First-principles data

Task: estimate the HSE06 ΔSCF on r2SCAN geometries result for a Ga atom (neighbours O at 1.85, 1.88, 1.95, 1.98 and 2.15 Å; nearest metal Zn at 3.03 Å) in low-density amorphous structure of InGaZnO<sub>4</sub> at 5.24 grams per cubic centimetre (melt-quench model no. 2, without defects) (remark: not checked against measurements; a learned potential made the glass).
Answer: core-electron binding energy shift ΔCEBE of Ga 2p from the Ga mean in the defect-free film -0.16 eV